DFT results

formula; space group; system; functional; result
NbW₂S₆; -; atomically thin sheet, uniaxially strained by +2.4% along a shortest lattice vector; PET-MAD-S 1.6 (machine-learned potential); "energy relative to the unstrained cell 5.798 meV/atom; uniaxial stress, positive in tension 2.493 N/m"
Co₃NiSi₈; I4/mmm; +0.75% (001) biaxial strain; SevenNet-l3i5 (machine-learned potential); "energy relative to the unstrained cell 0.558 meV/atom; mean in-plane stress, positive in tension 0.938 GPa"